PBEsol gives CoNi9Pt2 (space group P4/mmm) (on the lattice of Mn2CoNi9) a density of states within about 0.4 eV of the Fermi level of 1.402 states/eV per atom, a spin polarisation near the Fermi level of -52.60 % and a largest spin moment on one atom of 1.741 μB.
r2SCAN+rVV10 gives NbSe2Te2W (space group P3m1) (-0.5% biaxial strain in the (0001) plane) (remark: doubtful: the average over energy may be far from the value at the Fermi level itself, and can even change the other way) a density of states within about 0.4 eV of the Fermi level of 0.445 states/eV per atom.
vdW-DF-cx gives Cd2SnGeAs4 (space group Ama2) a density of states within about 0.4 eV of the Fermi level of 0.202 states/eV per atom.
r2SCAN+SOC predicts that Ge4Ir8Li3Mg (space group I4/mmm) has a density of states within about 0.4 eV of the Fermi level of 0.230 states/eV per atom.
vdW-DF-cx gives CoGaGe (space group Pnma) a density of states within about 0.4 eV of the Fermi level of 0.596 states/eV per atom.
SOGGA gives FeMnSi2Y (space group F222) (at 3 GPa) a density of states within about 0.4 eV of the Fermi level of 0.738 states/eV per atom, a spin polarisation near the Fermi level of -35.26 % and a largest spin moment on one atom of 1.899 μB.
HSE06 gives Co2InNi2U (space group Pm) a density of states within about 0.4 eV of the Fermi level of 0.483 states/eV per atom.
SCAN predicts that AsGaInN (space group Pm) has a density of states within about 0.4 eV of the Fermi level of 0.118 states/eV per atom.